- AuNSr2(11-20) slab [#166], thickness t = 3.8 Å: DFT (r2SCAN) average nearest-neighbor distance ⟨dNN⟩ 2.569 angstrom, extent of the slab's atomic coordinates along the surface normal 2.401 angstrom, closest atom–atom distance 2.368 angstrom
- Sc3SiZr5 [#42]: DFT (r2SCAN) average distance d_avg from Zr to the 12 nearest atoms 3.151 angstrom
- NbPd2Si2W [#11], platinum substitutional on palladium (Pt(Pd)) (site 1 of 2), 1 of 8 replaced: DFT (r2SCAN) N(E) within ~0.4 eV of EF 0.457 states/eV per atom
- Fe2Mn2Ni5Pt4 [#8]: DFT (r2SCAN) volume per atom 12.9 Å³/atom
- MoW6(001) slab [#139], thickness t = 11.0 Å: DFT (r2SCAN) N(E) within ~0.2 eV of EF 0.835 states/eV per atom
- Mn3Si [#225], rhodium substitutional on silicon (Rh(Si)), 25% Rh-doped: DFT (PBEsol) N(E) within ~0.4 eV of EF 1.180 states/eV per atom, spin polarisation in the vicinity of the Fermi level 41.24 %, total spin magnetic moment of the cell 3.907 Bohr magnetons, maximum atom-resolved spin moment 2.042 Bohr magnetons
- CuLaPdSn2 [#11]: DFT (PBEsol) min. optical phonon freq. at Γ (imag. as negative) 45.42 cm⁻¹
- CsKAgSb [Ama2]: DFT (PBEsol) (remark: doubtful) directionally averaged hole effective mass (harmonic mean) 2.737 m_0
- Ga5Al3Se4S4 [P3m1], neutral Al-on-Ga antisite (site 2 of 5), 48-atom cell, from the pure elements: DFT (LDA) (remark: doubtful: it includes the strain energy of another functional's geometry) formation enthalpy -0.31 eV
- NbWV2S5Te3 [Pm]: rev-vdW-DF2 optical reflectance for 589 nm light 41.29 %, 589 nm refractive index 3.817, optical extinction coefficient at a wavelength of 589 nm 1.674, 193 nm refractive index 1.502, optical extinction coefficient at a wavelength of 193 nm 1.805
- Nb5Ta2 [#166]: MACE-MPA-0 (machine-learned potential) second-order elastic constant C44 39.15 GPa, Hill-averaged Poisson ratio 0.431, vL (polycrystal) 4.375 km/s, isotropic aggregate VS 1.523 km/s, elastic Debye temperature θD 195.5 K
- Al2Ga4S5Se [#8]: r2SCAN+D3(BJ) directionally averaged hole effective mass (harmonic mean) 0.501 m_0